Calculated properties

| crystal | system | theory | remark | result |
|---|---|---|---|---|
| densified a-SiO₂ | reaction Si-O + HF → Si-F + H-O of one molecule with one Si-O bond, at a typical Si–O–Si linkage of 148°, breaking bond 1.63 Å, target Si bonded to 4 O, leaving O to 2 Si | PBE0-D3(BJ) on r2SCAN+rVV10 geometries | barely checked against measurements; the glass is a bond-switching model; probably about 0.2 eV too low, to judge by coupled cluster on molecules | transition-state energy relative to the gas-phase molecule and pristine glass 1.26 eV; activation energy E_a from the lowest-energy pre-reaction state at the bond 0.43 eV |
| clean (110) surface of tungsten | reaction MoCl5 → MoCl4* + Cl* at a full inhibitor layer of trimethoxy(propyl)silane (bound by Si(nPr)(OMe)3 → SiC5H13O2* + CH2O* + ½ H2; 2.0 per nm²), less one molecule per cell,, surface cell area 1.48 nm² | r2SCAN+rVV10 | not checked against measurements; from a constrained structure, not a true saddle; other bonds change too; the reference layer relaxed to a lower form | TS energy relative to separated reactants -6.29 eV; activation energy E_a referenced to the adsorbed state 0.50 eV; ΔE‡ shift of the TS level by the inhibitor (inhibited − uninhibited, best site on each) 0.47 eV |
| clean (-111) facet of monoclinic HfO₂ | reaction HfCp(NMe2)3 → Hf(C5H5)(NMe2)2* + NMe2* (dissociative adsorption), 1.31 nm² supercell | r2SCAN+rVV10 | this method missed its lab check on barriers; a higher saddle may lie on the way; the saddle covers only a later part of the step; the saddle may be that of another motion | transition state energy with respect to the isolated reactants -2.03 eV; reverse activation energy 0.91 eV |
| clean (110) surface of molybdenum | reaction Mo(C6H6)2 → C12H11Mo* + H* (by C-H scission) at a full inhibitor layer of bis(dimethylamino)dimethylsilane (bound by SiMe2(NMe2)2 → SiC6H17N2* + ½ H2; 2.0 per nm²), less one molecule per cell,, surface cell area 1.54 nm² | rev-vdW-DF2//r2SCAN+rVV10 | not checked against measurements; a structure isn't fully relaxed; an unconfirmed saddle; its electronic state is in doubt; the inhibitors move aside, over an unknown barrier | TS energy relative to separated reactants -2.61 eV; ΔE‡ shift of the TS level by the inhibitor (inhibited − uninhibited, best site on each) 0.32 eV |
| clean (0001) surface of ruthenium | reaction Ru(EtCp)2 → C14H17Ru* + H* (by C-H scission; Ru(EtCp)2 = bis(ethylcyclopentadienyl)ruthenium) at a full inhibitor layer of diethyl sulfide (bound by Et2S → C2H5S* + C2H5*; 2.5 per nm²), surface cell area 1.57 nm² | optB88-vdW//r2SCAN+rVV10 | not checked against measurements; an unconfirmed saddle; the inhibitors move aside, over an unknown barrier | TS energy relative to separated reactants 0.52 eV; activation energy E_a referenced to the adsorbed state 1.54 eV; ΔE‡ shift of the TS level by the inhibitor (inhibited − uninhibited, best site on each) 2.19 eV |
| amorphous Si3N4 with 4.3 NH2 and 4.3 NH per nm² | reaction [C2H2N3]* + HfCl4 → Cl* + [C2H2N3]HfCl3 at a full inhibitor layer of 1,2,4-triazole (bound by triazole + NH2* → C2H2N3* + NH3; 3.4 per nm²), less one molecule per cell,, 1.16 nm² cell | ωB97M-V//r2SCAN+rVV10 | not checked against measurements; from a constrained structure, not a true saddle; its edge-sharing tetrahedra may be unusually reactive; one patch of a glass that a learned potential made; the slab has a lower form | TS energy relative to separated reactants 0.02 eV; activation energy E_a referenced to the adsorbed state 2.26 eV |
| clean (111) surface of copper | reaction MoO2Cl2 → MoO2Cl* + Cl* at a full inhibitor layer of acetylacetone (enol) (bound by Hacac → C5H7O2* + ½ H2; 2.7 per nm²), less one molecule per cell,, surface cell area 1.48 nm² | r2SCAN+rVV10 | not checked against measurements; from a constrained structure, not a true saddle; the inhibitors move aside, over an unknown barrier | TS energy relative to separated reactants -2.01 eV; ΔE‡ shift of the TS level by the inhibitor (inhibited − uninhibited, best site on each) -0.65 eV |
| amorphous Al₂O₃ surface with an OH density of 7.2 nm⁻² | reaction [C2H3O2]* + MoOCl4 → Cl* + [C2H3O2]MoOCl3* at a full inhibitor layer of acetic acid (bound by AcOH + OH* → C2H3O2* + H2O; 5.4 per nm²), surface cell area 1.11 nm² | HSE06-D3(BJ)//r2SCAN+rVV10 | not checked against measurements; an unconfirmed saddle; one patch of a glass that a learned potential made; other bonds change too; the reference layer relaxed to a lower form; the slab has a lower form | TS energy relative to separated reactants 1.12 eV; activation energy E_a referenced to the adsorbed state 2.12 eV |
| amorphous TiO₂ surface with an OH density of 4.1 nm⁻² | reaction MoCl5 → MoCl4* + Cl* at a full inhibitor layer of acetic acid (bound by AcOH + OH* → C2H3O2* + H2O; 4.1 per nm²), surface cell area 1.46 nm² | optB88-vdW//r2SCAN+rVV10 | not checked against measurements; one patch of a glass that a learned potential made | TS energy relative to separated reactants -0.58 eV; activation energy E_a referenced to the adsorbed state 0.52 eV; ΔE‡ shift of the TS level by the inhibitor (inhibited − uninhibited, best site on each) 0.71 eV; reaction energy to the adsorbed products, relative to the separated reactants -0.79 eV |